Li2CaGdF8 (space group I-4) / r2SCAN meta-GGA / ΔE_f -3.5 eV per atom
SrIr3P2 (space group C2/m) / r2SCAN meta-GGA / ΔE_f -0.7 eV per atom
RbCaRhCl6 (space group P312) / r2SCAN+rVV10 / ΔE_f -1.8 eV per atom
V(SO4)F3 (space group Pbcn) / r2SCAN+rVV10 / ΔE_f -2.0 eV per atom
Y6Fe2Cu (space group Immm) / r2SCAN meta-GGA / ΔE_f 0.0 eV per atom
V4Ru5In (space group P4/mmm) / r2SCAN meta-GGA / ΔE_f -0.3 eV per atom
Sc2FeAl4Si2 (space group I4/mmm) / r2SCAN meta-GGA / ΔE_f -0.5 eV per atom
Ta3Nb4W4 (space group C2/m) / r2SCAN meta-GGA / ΔE_f 0.0 eV per atom
Fr2Na2IrO4 (space group C2/m) / r2SCAN meta-GGA / ΔE_f -1.3 eV per atom
Au3In3Sb (space group R-3) / r2SCAN meta-GGA / ΔE_f -0.1 eV per atom
Zr2NiAl (space group P21/m) / r2SCAN meta-GGA / ΔE_f -0.4 eV per atom
YMgZn (space group Pnma) / r2SCAN meta-GGA / ΔE_f -0.3 eV per atom
Ca4MgAl2 (space group R-3m) / r2SCAN meta-GGA / ΔE_f -0.1 eV per atom
Mn(HF2)F3 (space group C2/c) / r2SCAN+U+rVV10 / ΔE_f -2.2 eV per atom
Y5RuIr2 (space group Pbam) / r2SCAN meta-GGA / ΔE_f -0.6 eV per atom
Ca2Pd7ZnP3 (space group I-4m2) / r2SCAN meta-GGA / ΔE_f -0.8 eV per atom
Mg2Pd3Sb2 (space group R3m) / r2SCAN meta-GGA / ΔE_f -0.6 eV per atom
HfP2O7 (space group Pnnm) / r2SCAN meta-GGA / ΔE_f -2.9 eV per atom
IrP2 (space group P21/c) / r2SCAN meta-GGA / ΔE_f -0.8 eV per atom
Zr5AuIn4 (space group P4/mmm) / r2SCAN meta-GGA / ΔE_f -0.5 eV per atom
LaNiRhSi2 (space group I-4m2) / r2SCAN meta-GGA / ΔE_f -0.9 eV per atom
SrYCu10 (space group Pmmm) / r2SCAN meta-GGA / ΔE_f -0.1 eV per atom
TiNi3Ga2 (space group P-3m1) / r2SCAN meta-GGA / ΔE_f -0.5 eV per atom
Ca2ZnSb2 (space group Cmc21) / r2SCAN+rVV10 / ΔE_f -1.0 eV per atom
Tl2HCl3 (space group P-1) / r2SCAN+rVV10 / ΔE_f -1.0 eV per atom
Lu3TaO7 (space group P-1) / r2SCAN meta-GGA / ΔE_f -3.7 eV per atom
BaPbBr2F2 (space group P4mm) / r2SCAN meta-GGA / ΔE_f -2.6 eV per atom
TiCoGe2 (space group Pbam) / r2SCAN meta-GGA / ΔE_f -0.4 eV per atom
Zr4SnC2Bi (space group P-6m2) / r2SCAN meta-GGA / ΔE_f -0.8 eV per atom
Cs2LiCu2Br6 (space group C2/m) / r2SCAN+rVV10 / ΔE_f -1.2 eV per atom
Ca11GaP9 (space group Iba2) / r2SCAN meta-GGA / ΔE_f -1.3 eV per atom
Mn2O3F (space group C2) / r2SCAN+U / ΔE_f -2.1 eV per atom